First-principles data

compound & case & method & remark & result \\
\hline
amorphous HfO2 with 6.7 OH per nm² & reaction O-H* + AlMe2Cl → O-AlMeCl* + CH4 (first ligand exchange), 1.19 nm² cell & r2SCAN+rVV10 & one patch of a glass that a learned potential made; other bonds change too & change in outward dipole moment per cell from the initial surface to the transition state -0.15 e Å; top of the slab's occupied states referenced to vacuum after the step once any gaseous product has left -6.61 eV; lowest unoccupied energy level of the product slab with respect to vacuum, without any gaseous by-product -2.36 eV; Δμ$_z$ per cell (z outward, surface after the step minus surface before, any gaseous product removed) -0.61 e Å \\
otherwise clean AlN(10$\bar{1}$0) surface & reaction N2H4(g) + H* → N2H3* + H2(g) (exchange with a surface group; the molecule's H atom bonds to the surface group's H atom, and the rest of the molecule stays on the surface) at a surface Al atom, computational cell spanning 1.23 nm^2 & r2SCAN+rVV10 & the saddle covers only a later part of the step; the saddle may be that of another motion & change in outward dipole moment per cell from the initial surface to the transition state 0.45 e Å \\
Cl-terminated Si(111) & reaction GeH2(g) + Cl* → GeH2Cl* (insertion in a surface bond) at a surface Si atom, computational cell spanning 1.15 nm^2 & r2SCAN+rVV10 & - & change in the cell's outward dipole with the products adsorbed, from the surface before the step -0.06 e Å \\
clean (110)-oriented InP surface & reaction Te(C2H5)2(g) → TeC2H5* + C2H5* (dissociative adsorption; TeC2H5 goes to the In atom and C2H5 to the P atom) at two bonded surface atoms (bare In and bare P), computational cell spanning 1.47 nm^2 & r2SCAN+rVV10 & - & change in outward dipole moment per cell from the initial surface to the transition state 0.52 e Å; change in the cell's outward dipole with the products adsorbed, from the surface before the step 0.09 e Å \\
(100)-oriented Si$_{0.5}$Ge$_{0.5}$ with a 2×1 surface whose dimer atoms each carry one Cl & etch step (*Ge)(*Si)(*SiCl)GeCl + H(g) → (*Si)(*SiCl)GeHCl + *Ge• (H• breaking the Ge-Ge back bond), at a site with one Ge that starts bonded to Cl at 2.16, Si at 2.40, Si at 2.47 and Ge at 2.44 Å, whose 2.44 Å bond breaks, 1.22 nm² cell & r2SCAN+rVV10 & one random arrangement of the alloy & change in outward dipole moment per cell from the initial surface to the adsorbed products 0.03 e Å \\
(100) germanium with a 2×1 dimer reconstruction and every dimer atom singly H-terminated & etch step (*Ge)GeBr3 → *GeBr + GeBr2(g) (GeBr2 leaving; once the site has reacted with 2 HBr), lateral cell size: 1.28 nm² & r2SCAN+rVV10 & the saddle covers only part of the step & change in outward dipole moment per cell from the initial surface to the transition state -0.22 e Å; Hirshfeld atomic charge q(Br) of the reacting atom at the TS -0.07 e \\
α-cristobalite SiO$_2$(101) at a hydroxyl coverage of 4.9 nm⁻² (one OH per silanol Si) & reaction O-Ta(NMe2)4* + OH → O-Ta(NMe2)3(NMeCH2)* + H2O (hydrogen abstraction by a radical; following O-H* + Ta(NMe2)5 → O-Ta(NMe2)4* + HNMe2; the grafted Ta is bonded to one O of the surface), computational cell spanning 1.63 nm^2 & r2SCAN+rVV10 & - & Δμ$_z$ per cell (z outward, surface after the step minus surface before, any gaseous product removed) -0.04 e Å \\
β-Si$_3$N$_4$(10$\bar{1}$0) surface with 4.5 NH$_2$ groups and 4.5 NH groups per nm² & etch step (*N)2SiF2 + HCl(g) → (*N)SiClF2 + *NH (HCl breaking the Si-N back bond; once the site has reacted with 1 HF), lateral cell size: 1.32 nm² & r2SCAN+rVV10 & the saddle covers only a later part of the step & change in outward dipole moment per cell from the initial surface to the transition state -0.22 e Å \\
NH$_2$/H-terminated GaN(10$\bar{1}$0) (one NH$_2$ per surface Ga, one H per surface N) & reaction NH2* + HCOOH → O2CH* + NH3 (surface group's replacement), computational cell spanning 0.99 nm^2 & r2SCAN+rVV10 & - & Δμ$_z$ per cell (z outward, surface after the step minus surface before, any gaseous product removed) -0.22 e Å \\
wurtzite ZnO(0001) fluorinated with 5.6 bridging F nm⁻² & etch step *ZnF + *O + HF(g) + H2O(g) → *ZnF-F + *O-H + H2O(g), where F is shared with Zn and Zn (HF splitting its H-F bond over ZnF and O, with H2O as the proton's relay), site with four O–Zn bonds (1.94, 2.01, 2.04, 2.05 Å) on one O in the starting structure, 1.08 nm² per cell & r2SCAN+rVV10 & the polar slab has an unscreened field & Δμ per cell along the outward normal (final minus initial surface, any gaseous product removed) -0.06 e Å \\
clean (110)-oriented GaP surface & reaction H2S(g) → SH* + H* (dissociative adsorption; SH goes to the Ga atom and H to the P atom) at two bonded surface atoms (bare Ga and bare P), computational cell spanning 1.25 nm^2 & r2SCAN+rVV10 & - & change in outward dipole moment per cell from the initial surface to the transition state -0.01 e Å; change in the cell's outward dipole with the products adsorbed, from the surface before the step -0.15 e Å \\
OH-functionalized amorphous Ta$_2$O$_5$ at 4.7 OH/nm² & etch step *Ta + *OH + HI(g) → *Ta-I + H2O(g) (HI turning OH into H2O), initial-state d(Ta–O) = 1.86, 1.90, 1.93, 1.97, 2.16, 2.17 Å, 1.27 nm² surface cell & r2SCAN+rVV10 & one patch of a glass that a learned potential made; the saddle covers only a later part of the step; the surface is metastable, as it has a lower form & change in outward dipole moment per cell from the initial surface to the transition state -0.59 e Å \\
bare (110)-oriented InAs substrate & etch step CH2F2(g) → CH2F (on 1 As) + F (on 1 In) (CH2F2 breaking its C-F bond), lateral cell size: 1.57 nm² & r2SCAN+rVV10 & - & change in outward dipole moment per cell from the initial surface to the transition state -0.13 e Å; change in outward dipole moment per cell from the initial surface to the adsorbed products -0.33 e Å \\
hydroxylated α-Al2O3(0001), with 5.1 terminal OH and 5.1 bridging OH per nm² & reaction O-H* + Si2Cl6 → O-Si(SiCl3)Cl2* + HCl (first ligand exchange; SiCl3 = trichlorosilyl), 1.37 nm² cell & r2SCAN+rVV10 & - & Δμ$_z$ per cell (z outward, surface after the step minus surface before, any gaseous product removed) -0.25 e Å \\
clean P-terminated Si(001) (2×1) & neutral In atom on Si's site, computational cell spanning 2.36 nm^2 & r2SCAN+rVV10 & includes a rearrangement of the surface & change in the cell's outward dipole (with In in the third atomic layer (under a dimer row), from the slab with In in the ninth atomic layer) -0.03 e Å \\
hydrogen-covered AlN(0001) & neutral As atom on N's site, top layer 75% H-covered, surface cell of 1.00 nm² & r2SCAN+rVV10 & includes a rearrangement of the surface & change in the cell's outward dipole (with As in the second atomic layer, from the slab with As in the sixth atomic layer) 0.16 e Å; change in the cell's outward dipole (with As in the fourth atomic layer, from the slab with As in the sixth atomic layer) -0.05 e Å \\
clean AlAs(001)-c(4×4)β & reaction PH3(g) → PH2* + H* (dissociative adsorption) at the two atoms of one dimer (bare As and bare As), the dimer is the middle one of its block, 1.28 nm² cell & r2SCAN+rVV10 & - & change in outward dipole moment per cell from the initial surface to the transition state 0.30 e Å; Hirshfeld atomic charge q of the P reaction center at the transition state 0.03 e; Hirshfeld atomic charge q of the H reaction center at the transition state -0.01 e \\